First-principles data

| Crystal | Symmetry | Theory | Remark | Result |
|---|---|---|---|---|
| Zr2Ni2Sn | Cmmm, no. 65 | r2SCAN | without LO-TO splitting | top optical phonon 251 cm⁻¹ |
| RuPt2 | P-3m1, no. 164 | r2SCAN | - | bulk modulus 290 GPa |
| Sn2Pb2S3Se | Cm, no. 8 | r2SCAN | - | calculated band gap 0.3 eV |
| In3TeS2 | C2/m, no. 12 | rVV10 | - | energy of formation -0.5 eV per atom |